Simulation summary

2H-SiGe by GFN1-xTB (tight binding) => Hill shear modulus 38.04 GPa, modulus of elasticity (Hill average) 97.73 GPa, ΔE relative to P3m1 10.58 meV atom⁻¹
Hf2SnGeO8 (Cmmm), +1.5% biaxial strain in the (010) plane by PBEsol => volume per atom 11.9 Å^3/atom
C1 Nb1 V1 (P3m1, No. 156), +4.5% biaxial strain in the (11-20) plane by MACE-MPA-0 (machine-learned potential) => volume per atom 13.3 Å^3/atom
Pb2ZrTiO6 (P4mm), -3% biaxial strain in the (100) plane by PBEsol => directional harmonic mean hole mass ⟨1/m_h*⟩⁻¹ 0.491 m₀, energy difference ΔE with respect to the unstrained lattice 18.26 meV atom⁻¹, mean in-plane stress (negative in compression) -7.318 GPa
Ga2 In1 N3 (I4/mmm, No. 139) by PBEsol => lowest zone-center optical phonon frequency (negative if imaginary) -123.4 cm⁻¹
Lu1 O8 Sc1 Ta2 (Cm, No. 8), -2% uniaxial strain along [100] by r²SCAN => computed E_g^dir 4.455 eV
Ge1 Sb2 Se1 Te3, ultrathin sheet, +0.5% uniaxial strain along a shortest lattice vector by PBEsol => energy difference ΔE with respect to the unstrained lattice 0.085 meV atom⁻¹, uniaxial stress (tension positive) 0.433 N/m
Fe1 Ni6 Pt1 (Fm3̄m, No. 225), -1% biaxial strain in the (111) plane by PBE => total magnetic moment per atom 0.86 μB/atom